Al (Fm-3m), kink in the step along [011] on the (100) surface, unreconstructed, from the vicinal (11 -2 1) surface with kinks 8.5 Å apart and terraces 10.4 Å wide; RPBE on rescaled PBEsol geometries (remark: the same calculation in r2SCAN+rVV10 missed its lab check; not converged with the slab's thickness or the k-mesh); kink formation energy: 104 meV; mean distance between thermal kinks (estimated at 25 °C for independent kinks): 8.4 nm; mean distance between thermal kinks (estimated at 200 °C for independent kinks): 2.1 nm; mean distance between thermal kinks (estimated at 400 °C for independent kinks): 1.1 nm